When a neutral O vacancy (4-fold site) in Sr2ZrTiO6 [C2/m] (30-atom cell, from the pure elements) is calculated with r²SCAN+rVV10 (remark: doubtful: it includes the strain energy of another functional's geometry), the energy of formation is 6.7 eV.
When a (11-20)-oriented Zr4Sb2AsP surface [P-3m1] (7.7 Å film) is calculated with vdW-DF-C09, the E_vac − EF is 3.9 eV.
We ran r2SCAN meta-GGA on a phosphorus atom occupying a selenium lattice site (P(Se)) in RbNa2TaSe4 [I-42m] (1 in 16) and found that its total magnetic moment per cell is 0.999 Bohr magnetons and its maximum spin magnetic moment on a single atom is 0.283 Bohr magnetons.
When a cadmium atom occupying a manganese lattice site (Cd(Mn)) in MnZn2WO6 [R3] (1 in 4) is calculated with PBEsol+DMFT (remark: not the ground state), the highest long-lived on-site d-electron moment in the paramagnetic (PM) phase is 4.798 Bohr magnetons and the max. instantaneous d moment is 4.819 Bohr magnetons.
We ran r2SCAN meta-GGA on an aluminum atom occupying a tin lattice site (Al(Sn)) in SnGe9 [I-4m2] (1 in 5) and found that its a-axis length is 4.058 Å, its c is 28.90 Å, its mean distance between the dopant and its 4 nearest neighbours is 2.463 Å and its change in average atomic volume is -0.889 %.
We ran DFT (PBEsol) on MgCd3Se3Te [P3m1] and found that its lowest ω_opt(Γ) (< 0 if imaginary) is 25.17 1/cm.
We ran MN12-SX on Li2PbS2Se [Cmc2_1] and found that its computed VBM–CBM gap is 2.2 eV.
We ran rVV10 on a two-dimensional structure of HfPt4S4Se6 [Cm] (1 layer) and found that its formation energy per atom is -0.5 eV/atom.
When a titanium atom occupying a tantalum lattice site (Ti(Ta)) (site 1 of 2) in 1T'-TaTe2 (1 in 9) is calculated with HISS, the density of states N(E) averaged over approximately EF ± 0.4 eV is 0.304 states/eV per atom.
When a bismuth atom occupying a tungsten lattice site (Bi(W)) (site 1 of 4) in W2Se3Te [Pmm2] (1 in 8) is calculated with r2SCAN meta-GGA, the total magnetic moment per cell is 1 Bohr magnetons and the maximum spin magnetic moment on a single atom is 0.234 Bohr magnetons.
We ran HISS on the (110) surface of KCuH2 [C2/m] (8.3 Å film) and found that its conduction band minimum below the vacuum level is 1.1 eV.
We ran HSE06 hybrid DFT on the (11-20) surface of LaScNi2Si2 [P-3m1] (8.2 Å film) and found that its density of states N(E) averaged over approximately EF ± 0.2 eV is 0.262 states/eV per atom.